aqueous [As(C2O4)2(OH)2]⁻, octahedral, singlet, ligand bound by 4 carboxyl O; ligand, in any protonation state: oxalate by ωB97M-V/SMD//B3LYP-D4 with no outer waters => min. Wiberg BO for As–O(carboxyl) 0.49, highest WBI among the bonds from As to the ligand's carboxyl O atoms 0.52, WBI(As–OH) 0.73